First-principles data

According to PBEsol, tetragonal Cu2HgSnTe4 [I-42m] has a cell volume per atom of 29.5 Å3/atom.
According to MS-PBEl, orthorhombic HgSn3Te3Se [Amm2] has a cell volume per atom of 31.1 Å3/atom.
At the LDA level, monoclinic AlGaTe3 [Cc] shows a cell volume per atom of 29.8 Å3/atom.
At the r²SCAN+D3(BJ) level, Y2SnN [R-3m] shows a cell volume per atom of 20.5 Å3/atom.